First-principles data

## Ge(110) surface with all other surface sites capped by H, reaction InCl3(g) → InCl2* + Cl* (dissociative adsorption) at two bonded surface atoms (bare Ge and bare Ge), 1.36 nm² cell
r²SCAN+rVV10 results
ΔE_ZPE of adsorption, prior to reaction: 0.00 eV
ΔZPE of reaction (separated reactants → product): 0.03 eV

## Si0.5Ge0.5(100)-(2×1), with one H on each dimer atom, etch step (*Ge)2(*SiH)GeH + I(g) → (*Ge)2(*SiH)Ge• + HI(g) (I• taking H), 1.22 nm² cell
r²SCAN+rVV10 results
remark: one random arrangement of the alloy; without the halogen atom's spin-orbit coupling
zero-point vibrational energy correction to the adsorption energy before reaction: -0.08 eV